Calculated properties

| compound | system | functional | remark | result |
|---|---|---|---|---|
| a shorted capacitor of tetragonal (P4mm) PbTiO3 (001) between Pt(001) electrodes | 25 cation planes thick, ending in TiO2, fcc Pt strained to fit the film, abrupt single-domain model | RPBE on r2SCAN+rVV10 geometries | the same calculation in HSE06 missed its lab check | electron SBH at the interface on the tail side of the polarization vector 0.74 eV; electron Schottky barrier height with polarization pointing toward the interface 0.31 eV; Schottky barrier for holes Φ_Bp (P away from the contact) 1.03 eV; p-type Schottky barrier with polarisation pointing towards the interface 1.47 eV |
| short-circuited Mo(110)/Hf₀.₅Zr₀.₅O₂(001)/Mo(110) capacitor with a polar Pca2_1 film | 8 cation planes thick, ordered alloy, bcc Mo strained to fit the film, abrupt single-domain model, polarization counted from cubic fluorite, with 1 O removed for each outermost cation at its top interface, polarized toward the top interface | HSE06 band edges on the r2SCAN+rVV10 line-up | this method missed its lab check | electron SBH at the interface on the tail side of the polarization vector 1.86 eV; electron Schottky barrier height with polarization pointing toward the interface 0.85 eV; Schottky barrier for holes Φ_Bp (P away from the contact) 3.87 eV; p-type Schottky barrier with polarisation pointing towards the interface 4.88 eV |
| a shorted capacitor of tetragonal (P4mm) PbTiO3 (001) between RuO2-ended SrRuO3(001) electrodes | 17 cation planes thick, ending in PbO, cubic perovskite SrRuO3 strained to fit the film, abrupt single-domain model, with Sr in place of all the outermost cations at its top interface, polarized away from the top interface | LDA on r2SCAN+rVV10 geometries | the same calculation in HSE06 missed its lab check; sensitive to spin; a band edge is near the Fermi level in r2SCAN+rVV10, so carriers may spill into the film | electron SBH at the interface on the tail side of the polarization vector 1.25 eV; electron Schottky barrier height with polarization pointing toward the interface -0.06 eV; Schottky barrier for holes Φ_Bp (P away from the contact) 0.29 eV; p-type Schottky barrier with polarisation pointing towards the interface 1.60 eV |
| tetragonal (P4mm) BaTiO₃(001) sandwiched between SrO-terminated SrRuO₃(001) electrodes under short-circuit conditions | abrupt interfaces, cubic perovskite SrRuO₃ strained to match a single-domain, TiO₂-terminated film of 17 cation planes, biaxial film strain -1% | r2SCAN+rVV10 | the same calculation in HSE06 missed its lab check; sensitive to spin; a band edge is near the Fermi level in r2SCAN+rVV10, so carriers may spill into the film | electron SBH at the interface on the tail side of the polarization vector 1.25 eV; electron Schottky barrier height with polarization pointing toward the interface 0.25 eV; Schottky barrier for holes Φ_Bp (P away from the contact) 0.99 eV; p-type Schottky barrier with polarisation pointing towards the interface 1.98 eV |
| a shorted capacitor of tetragonal (P42/nmc) Hf0.5Zr0.5O2 (100) between W(110) electrodes | 8 cation planes thick, ordered alloy, clamped to the polar phase's lattice, pseudocubic indices, fourfold axis in the plane along the polar phase's long axis, bcc W strained to fit the film, abrupt single-domain model | TASK on r2SCAN+rVV10 geometries | the same calculation in HSE06 missed its lab check | average electron Schottky barrier of the top and bottom interfaces 1.40 eV; p-type SBH (average of both contacts) 4.15 eV |
| Al(111)/wz-Al₀.₆₇Sc₀.₃₃N(0001)/Al(111) heterostructure under short-circuit conditions | 8 cation planes thick, ordered alloy with zigzag chains of the rarer cation, fcc Al strained to fit the film, abrupt single-domain model, with 1/3 F added for each outermost cation at its top interface, polarized toward the top interface | LDA on r2SCAN+rVV10 geometries | the same calculation in HSE06 missed its lab check; an electrode reconstructed | electron SBH at the interface on the tail side of the polarization vector 0.50 eV; electron Schottky barrier height with polarization pointing toward the interface 0.40 eV; Schottky barrier for holes Φ_Bp (P away from the contact) 2.17 eV; p-type Schottky barrier with polarisation pointing towards the interface 2.27 eV |